Na<sub>2</sub>NbO<sub>6</sub>Ta in No. 146 / HSE06@PBE / theoretical band gap: 4.7 eV
NaCl-type lanthanum phosphide / PBEsol / modulus of rigidity (Hill average): 46.50 GPa / Young's modulus (Voigt–Reuss–Hill average): 116.4 GPa / stiffness matrix element C11: 181.1 GPa / stiffness matrix element C12: 26.44 GPa / stiffness matrix element C44: 32.66 GPa